DFT results

α-cristobalite SiO2(101) with 4.9 single silanols per nm², band of the bend of OH bonded to Si (the higher in wavenumber of 2 such; one mode per cell) at the reacting site before the step O-Hf(C5H5)2Cl* + H2O → O-Hf(C5H5)2(OH)* + HCl (earlier: HfCp2Cl2 binds at O-H and loses Cl as HCl), 1.6 nm² cell
functional: rev-vdW-DF2
remark: not checked against measurements
IR intensity per cell with the field normal to the surface: 35 km/mol

Ag atom inserted into amorphous Ta39Al14N47, relaxed from the largest voids, mean over sites
functional: r²SCAN
remark: a learned potential made the glass
Bader charge of Ag at the transition state of the easiest hop: -0.10 e
QTAIM atomic volume of Ag at the saddle point of the hop with the smallest migration barrier: 18.3 Å³
magnetic moment on Ag at the transition state for the lowest-energy-barrier hop: 0 Bohr magnetons
nearest-neighbor distance of Ag at the saddle point of the lowest-barrier hop: 2.28 Å

the aqueous cleavage of the Si-O bond of Si(OSiH3)2(OH)-OH (a cluster model of SiO2) by HF with H3PO4, 3 further explicit waters, etchant at 1 mol/L, its parts already together, associative path
functional: ωB97M-V/SMD//B3LYP-D4
remark: this method missed its lab check
gas-phase electronic contribution to the activation free energy at 25 °C: -73.4 kJ mol⁻¹
implicit-solvent correction to the activation free energy at 25 °C: 52.8 kJ mol⁻¹
zero-point component ΔE_ZPE of the Gibbs activation energy at 25 °C: 15.1 kJ mol⁻¹
finite-temperature enthalpy correction to the Gibbs free energy barrier (without ZPVE) at 25 °C: -5.9 kJ mol⁻¹
−TΔS contribution to ΔG‡ at 25 °C: 71.0 kJ mol⁻¹

free-standing θ-Al2O3(010) slab (C2/m) with 12 cation layers, indexed on a 11.8 × 2.9 × 5.6 Å cell, bare
functional: r2SCAN+rVV10
remark: not checked against measurements
effective coordination number (ECoN) of cation layer 1, counted from the surface (average of the two surfaces): 4.2
effective coordination number (ECoN) of cation layer 2, counted from the surface (average of the two surfaces): 4.5
effective coordination number (ECoN) of cation layer 3, counted from the surface (average of the two surfaces): 4.8
effective coordination number (ECoN) of cation layer 4, counted from the surface (average of the two surfaces): 4.9
effective coordination number (ECoN) of cation layer 5, counted from the surface (average of the two surfaces): 4.9
effective coordination number (ECoN) of cation layer 6, counted from the surface (average of the two surfaces): 4.9

the aqueous cleavage of the Si-N bond of Si(OSiH3)(NH2)2-NHSiH3 (a cluster model of silicon oxynitride) by water (helped by NH3), 3 further explicit waters, etchant at 1 mol/L, associative path
functional: r2SCAN-D4/SMD//B3LYP-D4
remark: this method missed its lab check
ΔG of adduct intermediate IM4 with respect to the separate reactants at 25 °C: 29.9 kJ mol⁻¹
free-energy difference at 25 °C (fifth intermediate, an adduct, minus separated reactants): 11.6 kJ mol⁻¹
ΔG‡ of the Si-N bond-breaking transition state TS6 with respect to the separated reactants at 25 °C: 18.6 kJ mol⁻¹
ΔG of the product complex vs. separated reactants (25 °C): -44.1 kJ mol⁻¹

Li-doped ZnTe (F-43m, 6.25% of Zn sites substituted, 1.1×10²¹ cm⁻³), periodic array of neutral dopants, at the undoped r2SCAN+rVV10 lattice, no spin-orbit coupling
functional: r²SCAN
remark: the same calculation in HSE06 missed its lab check
calculated band gap change of the undoped host at the same hole concentration in a jellium background: 0.020 eV
optical bandgap increase of the undoped host with as many holes in a homogeneous neutralizing background: 0.472 eV
hole effective mass from the plasma frequency (undoped host in jellium, same p): 0.547 mₑ
ħω_p (unscreened, undoped host with jellium background, equal hole density): 1.67 eV

c-CeO2(111) (fluorite, Fm-3m, free-standing slab, 6 cation layers), 1×2 cell, bare, doped with 2 Gd for Ce and 1 O vacancy per 102 Å² cell, dopants in the middle layers
functional: PBEsol on r2SCAN+rVV10 geometries
remark: not checked against measurements
solution energy (taking up bixbyite Gd2O3 and giving off fluorite CeO2): 0.288 eV per Gd
magnitude of the doping-induced change in the vacuum-level step: 0.10 eV

rhombohedral perovskite lanthanum aluminate, interstitial tungsten (W_i)
functional: HSE
remark: a lower state may be missing; the guest may have taken a host atom's site; this method missed its lab check on levels
PL FWHM (300 K, hole capture, initial charge +4): 0.74 eV

h-boron nitride, beryllium–beryllium complex (BeB–BeB), at the measured lattice, charge -1, spin 1/2, about C2 symmetry, nucleus: N with 3 B at 1.43 to 1.47 Å, 2.44 Å from the atom with the most spin, mean of 2 alike
functional: HSE
smallest-magnitude principal value of the ¹⁴N hyperfine tensor: 1.05 MHz
¹⁴N principal hyperfine coupling constant (middle by magnitude): 1.53 MHz
largest-magnitude principal value of the ¹⁴N hyperfine tensor: 7.16 MHz
core-polarization correction to the ¹⁴N Fermi-contact hyperfine coupling: -1.91 MHz

SiH2Cl2 adsorbed on AlN(10-10), with one NH2 on each top Al and one H on each top N, coverage 1.08 per nm², intact
functional: HSE06-D3//r2SCAN+rVV10
remark: not checked against measurements; partly dissociated, with a bond stretched by over 18%
adsorption energy E_ads (negative = exothermic): -1.29 eV

the reaction Ru(C2H5)Cp(CO)2* + O* → Ru(C2H5)(CO)2* + cyclo[CH(O)CHCHCHCH]* on Ru(0001) precovered with 5.0 O per nm², 1.59 nm² cell
functional: harmonic transition-state theory on r2SCAN+rVV10//rev-vdW-DF2
remark: the same calculation in rev-vdW-DF2 missed its lab check on clean surfaces' barriers; the barrier may be too high, as the path starts above the reactants' lowest state; only an estimate, as no saddle converged; may be too fast, as any rise to the separated fragments isn't counted
200 °C forward rate constant per site at unit coverages, log10(k/s⁻¹): -8.4
300 °C forward rate constant per site at unit coverages, log10(k/s⁻¹): -4.5
400 °C forward rate constant per site at unit coverages, log10(k/s⁻¹): -1.7

4-atom rhenium nucleus on the clean NiAl(110) surface, lowest heaped or upright form
functional: r2SCAN+rVV10
shortest Re-Re distance in the cluster: 2.27 Å
distance to the nearest surface Ni atom: 2.46 Å
net Bader charge of the cluster: -0.94 e
sum of the Hirshfeld spin moments of the cluster atoms: 0.5 Bohr magnetons
cluster adhesion energy referenced to the unrelaxed gas-phase cluster in its supported shape (positive means bound): 9.59 eV

monoclinic zirconia, platinum substituting for zirconium (PtZr), charge +2, spin 1, about C1 symmetry, nucleus: Pt with 6 O at 1.93 to 1.98 Å, part of the defect, 1.96 Å from the atom with the most spin
functional: PBEsol on HSE06 geometries
remark: a lower, rearranged state exists
Voronoi spin population of the atom: 0.586 electrons

diamond cubic silicon, selenium–germanium complex (SeSi–GeSi), net spin 0 μB at charge +2 and 1 μB at charge +1
functional: r²SCAN
remark: such values missed their lab check
FWHM at 0 K of the luminescence from electron capture by a centre of charge +2: 0.07 eV
PL FWHM (0 K, hole capture, initial charge +1): 0.07 eV

reactant complex (RC) for the ligand-exchange reaction SnH3(CH3) + BH3 → SnH4 + BH2CH3 in the gas phase, singlet
functional: ωB97M-V//ωB97X-D3(BJ)
remark: not checked against measurements
enthalpy relative to the separated reactants at 298 K: -59.3 kJ mol⁻¹

amorphous In-Ga-Zn oxide (In:Ga:Zn = 5:1:3), Zn atom (bonded to 4 O; 2.54 Å from the defect) at interstitial H (charge -1; as a hydroxyl; nearest metals Zn at 2.5 Å, Zn at 2.8 Å, In at 2.8 Å, In at 2.8 Å and Zn at 2.8 Å)
functional: LAK on r2SCAN geometries
remark: such values missed their lab check; a learned potential made the glass; it may ionize in a larger cell; metals trap two of the electrons, and in HSE06 such forms are almost never as stable as charge +1; includes a lasting rearrangement of the glass
nuclear quadrupole coupling constant C_Q of ⁶⁷Zn: 27.0 MHz